compound & system & theory & remark & ¹¹⁵In NMR quadrupolar coupling parameter C_Q [MHz] & quadrupolar asymmetry \\
\hline
am-InGaZnO4 & In atom (neighbours O at 2.01, 2.11, 2.16 and 2.30 Å; H at 1.75 Å; nearest metal Ga at 3.01 Å; 1.75 Å from the defect) at an O vacancy holding one H (charge -1; as H on metal; the missing O was bonded to 3 In and 1 Zn; nearest metals Zn at 1.6 Å, In at 2.0 Å, In at 2.3 Å, In at 2.5 Å and Ga at 3.6 Å) & r2SCAN & such values missed their lab check, which had only other elements; a learned potential made the glass; metals trap two of the electrons, and in HSE06 such forms are almost never as stable as charge +1 & -279 & 0.42 \\